Simulation summary

TiW2NbO8 (space group P2/m), +2% biaxial strain in the (010) plane by DFT-PBEsol → N(E) within ~0.4 eV of E_F 0.467 states/eV per atom, energy difference ΔE with respect to the unstrained lattice 12.65 meV/atom, mean in-plane normal stress in the tension-positive convention 9.269 GPa
h-MgO (space group P63/mmc) by rigid-ion Morse (force field) → isotropic shear modulus μ (Hill approximation) 40.75 GPa, aggregate Young's modulus Y (VRH) 111.0 GPa, total energy with respect to the NaCl-type structure 94.59 meV/atom [experiment: MgO (periclase, Fm-3m): shear modulus = 130.3 GPa (298 K); MgO (rock-salt, Fm-3m): Young's modulus = 300 GPa]